DFT (r2SCAN) predicts that BaIn₂Ge (barium indium germanide) (Cmcm, orthorhombic) has a ρλ along the worst axis of 110 ×10⁻¹⁶ Ω m². DFT (r2SCAN) gives La2ScPd4Sn3 (P-4m2) a ρλ along the worst axis of 48.4 ×10⁻¹⁶ Ω m². DFT (r2SCAN) predicts that Y5CuPb3 (P63/mcm) has a ρλ along the worst axis of 56.5 ×10⁻¹⁶ Ω m². DFT (r2SCAN) predicts that intermetallic Ca₂Rh₂Zn₁₅ (R-3m, rhombohedral) has a ρλ along the worst axis of 18.7 ×10⁻¹⁶ Ω m². DFT (r2SCAN) predicts that intermetallic TaNb₄Mn₅ (P4/mmm, tetragonal) has a ρλ along the worst axis of 16.1 ×10⁻¹⁶ Ω m². DFT (r2SCAN) predicts that Mg14CuGa (P-6m2) has a ρλ along the worst axis of 16.7 ×10⁻¹⁶ Ω m². DFT (r2SCAN) predicts that intermetallic BaMgAu₂Ga (I-4m2, tetragonal) has a ρλ along the worst axis of 28.9 ×10⁻¹⁶ Ω m². DFT (r2SCAN) gives BaCoRuP₂ (barium cobalt ruthenium phosphide) (I-4m2, tetragonal) a ρλ along the worst axis of 58.8 ×10⁻¹⁶ Ω m².